Computed values

We ran Boltzmann equation in r²SCAN+U, with Mo's mass set to 27 on MgMo2O4 (Fd-3m) (temperature: 300, grain: 50, mass of: Mo, mass: 27.0) (remark: without scattering by spins) and found that its κ_lat,b(300 K) from r²SCAN+U BTE calculations with the mass of one atomic species changed is 40.00 W/(m·K), its κ_L along c at 300 K (r2SCAN+U BTE, modified mass for one element) is 40.00 W/(m·K) and its mean LTC at 300 K and 50 nm grain size from BTE calculations in r2SCAN with a Hubbard U correction after changing one element's atomic mass is 16.19 W/(m·K).